Simulation summary

According to HISS, the (10-11) surface plane of MgNi6Ge6 in P6/mmm, no. 191 (7.6 Å film) has a density of states within about 0.2 eV of the Fermi level of 0.217 states/eV per atom.
At the r2SCAN+SOC level, ZrPd9Au2 in P4/mmm, no. 123 shows a density of states within about 0.4 eV of the Fermi level of 0.821 states/eV per atom.
At the r2SCAN level, the (110) surface of MgZn2Te3 in C2221 (17.7 Å film) shows a calculated band gap of 2.2 eV.
At the HSE06 level, the (100) surface plane of TaNiP in Pnma, no. 62 (6.0 Å film) shows a work function of 5.1 eV.
At the WC level, the (100) surface plane of Ag7In3 in C2/m, no. 12 (21.9 Å film) shows a density of states within about 0.2 eV of the Fermi level of 0.308 states/eV per atom.
According to vdW-DF3-opt2, the (001) surface of KLiCu2Br4 in I222 (4.2 Å film) (remark: doubtful: it includes the strain energy of another functional's geometry) has a surface energy of 0.2 J/m².
At the LDA level, a sheet of 2H-WTe2 in P63/mmc (1 layer) shows a calculated band gap of 1.1 eV. In the lab, WTe2 (1T', 6-layer polytype) shows a band gap of 0.06 eV (quantum spin Hall monolayer on bilayer graphene/6H-SiC, ARPES).
According to r2SCAN+SOC, neutral Vac_Zr (site 1 of 3) in Zr10Ga6C in P-31m, no. 162 (34-atom cell, from the pure elements) (remark: doubtful: it includes the strain energy of another functional's geometry) has a formation energy of 3.0 eV.
At the r2SCAN level, the (110) surface plane of CuZnAs in F-43m, no. 216 (10.1 Å film) shows a mean distance to the nearest neighbour of 2.434 Å, a distance between the film's outermost nuclei of 8.678 Å and a shortest distance between two atoms of 2.352 Å.
According to TASK, the (100) surface of NaLiSeO4 in I-4 (7.9 Å film) has an ionization energy of 7.8 eV.
According to PBEsol, K2Na2OBr2 in I4/mmm has a shear modulus (Hill average) of 9.67 GPa, a Young's modulus (Hill average) of 24.86 GPa, an elastic constant C11 of 37.77 GPa, an elastic constant C12 of 2.16 GPa, an elastic constant C13 of 12.48 GPa and an elastic constant C33 of 50.30 GPa.
At the mBEEF level, the (010) surface plane of ZrTaC2 in Pmmn, no. 59 (4.6 Å film) shows a surface energy of 1.6 J/m².
According to HSE06, GaAlBP3 in P3m1 has a calculated widest gap near the Fermi level of 1.687 eV and a calculated gap between filled and empty levels of 1.687 eV.
At the PBEsol level, CoZnSb in F-43m shows a density of states within about 0.4 eV of the Fermi level of 0.738 states/eV per atom.
At the HSE06 level, neutral Ga_In (next to 4 As) in In3GaAs3Sb in Amm2, no. 38 (32-atom cell, from the pure elements) (remark: doubtful: it includes the strain energy of another functional's geometry) shows a formation energy of 0.1 eV.
At the BEEF-vdW level, neutral Vac_Pu (15-fold site) in PuB2C in R-3m, no. 166 (24-atom cell, from the pure elements) (remark: doubtful: it includes the strain energy of another functional's geometry) shows a formation energy of 4.7 eV.
At the HISS level, the (100) surface plane of MgC2 in P42/mnm, no. 136 (3.9 Å film) shows an ionization energy of 8.1 eV.
According to PBEsol, MgPd2Ag6 in C2/m (remark: without LO-TO splitting) has a highest zone-center phonon of 248 cm⁻¹.
According to HSE12s+SOC, the (010) surface of Al2B2N3As in Cm (5.3 Å film) has a calculated band gap of 2.2 eV.
At the SCAN+rVV10 level, a two-dimensional structure of Ni5SiSe2 shows a work function of 4.8 eV.
At the rVV10 level, a two-dimensional structure of AgNCO in P21/m, no. 11 (3 layers) shows an electron affinity of 4.7 eV.
According to HSE06, S_Te in Zr6RuTe2 in P31m, no. 157 (1 in 6) has a substitution energy of -0.4 eV.
At the mTASK level, a two-dimensional structure of AsS2 in C2, no. 5 (1 layer) shows an ionization energy of 5.9 eV.
According to HSE06, Lu_Sc in ScCrS3 in R-3, no. 148 (1 in 6) has a calculated widest gap near the Fermi level of 1.777 eV, a calculated gap between filled and empty levels of 1.777 eV, a net spin moment of the cell of 18 μB and a largest spin moment on one atom of 3.037 μB.